First-principles data

Compound	Space group	Method	Result	experimental value
MoLiNaO4	P4122, no. 91	DFT-r2SCAN	mass per unit volume 3.76 g cm⁻³; E_hull (compound itself excluded from the hull) 21 meV/atom; E_coh per atom 5.07 eV atom⁻¹	-
wurtzite cuprous hydride	-	r²SCAN+rVV10	mass per unit volume 6.89 g cm⁻³; E_hull (compound itself excluded from the hull) 114 meV/atom; E_coh per atom 3.12 eV atom⁻¹	density = 6.39 g/cm³ (wurtzite)
Sn5BeIr6B	P-62m, no. 189	DFT-r2SCAN	mass per unit volume 13.64 g cm⁻³; E_hull (compound itself excluded from the hull) -15 meV/atom; E_coh per atom 5.66 eV atom⁻¹; density of states at the Fermi energy 0.23 per eV per atom	-
InLi3Rb2O4	Ibam, no. 72	DFT-r2SCAN	mass per unit volume 4.15 g cm⁻³; E_hull (compound itself excluded from the hull) 33 meV/atom; E_coh per atom 3.74 eV atom⁻¹	-
GaRhBa	P4/nmm, no. 129	DFT-r2SCAN	mass per unit volume 6.27 g cm⁻³; E_hull (compound itself excluded from the hull) -23 meV/atom; E_coh per atom 4.09 eV atom⁻¹; density of states at the Fermi energy 0.17 per eV per atom	-
α-germanium(II) telluride	-	vdW-DF3-opt2	mass per unit volume 6.07 g cm⁻³; E_hull (compound itself excluded from the hull) -59 meV/atom	density = 6.2 g/cm³ (rhombohedral, low-temperature, experimental density)
CdNiTb	Cmcm, no. 63	DFT-r2SCAN	mass per unit volume 9.07 g cm⁻³; E_hull (compound itself excluded from the hull) -14 meV/atom; density of states at the Fermi energy 0.63 per eV per atom	-
Th3Yb2	P-3m1, no. 164	DFT-r2SCAN	mass per unit volume 10.61 g cm⁻³; E_hull (compound itself excluded from the hull) 38 meV/atom; E_coh per atom 4.35 eV atom⁻¹; density of states at the Fermi energy 1.57 per eV per atom	-
α-LiAlO2	R-3m	DFT-r2SCAN	mass per unit volume 3.42 g cm⁻³; E_hull (compound itself excluded from the hull) -83 meV/atom; E_coh per atom 5.68 eV atom⁻¹	density = 3.4 g/cm³ (α, theoretical density)
ScThN2	R-3m	DFT-r2SCAN	mass per unit volume 8.80 g cm⁻³; E_coh per atom 6.68 eV atom⁻¹; density of states at the Fermi energy 0.272 per eV per atom	-
TaYC2	P4/nmm, no. 129	DFT-r2SCAN	mass per unit volume 7.98 g cm⁻³; E_coh per atom 7.28 eV atom⁻¹; density of states at the Fermi energy 0.049 per eV per atom	-
Hf3Rh4HgCd	I4mm	r²SCAN+rVV10	mass per unit volume 13.37 g cm⁻³; E_hull (compound itself excluded from the hull) 32 meV/atom; E_coh per atom 5.76 eV atom⁻¹; density of states at the Fermi energy 0.46 per eV per atom	-
Y3Th5Ru8	Pm-3m	r²SCAN+rVV10	mass per unit volume 11.01 g cm⁻³; E_hull (compound itself excluded from the hull) 71 meV/atom; E_coh per atom 6.55 eV atom⁻¹; density of states at the Fermi energy 0.45 per eV per atom	-
Ca9Ba2Sb6	P-31m, no. 162	DFT-PBE	mass per unit volume 3.80 g cm⁻³; E_hull (compound itself excluded from the hull) 71 meV/atom; E_coh per atom 3.08 eV atom⁻¹; density of states at the Fermi energy 0.23 per eV per atom	-
InBO2	Cmc21	r²SCAN+rVV10	mass per unit volume 4.52 g cm⁻³; E_hull (compound itself excluded from the hull) 165 meV/atom; E_coh per atom 5.55 eV atom⁻¹	-
Ba5Te2O11	C2/m, no. 12	r²SCAN+rVV10	mass per unit volume 6.33 g cm⁻³; E_hull (compound itself excluded from the hull) 21 meV/atom; E_coh per atom 5.11 eV atom⁻¹	-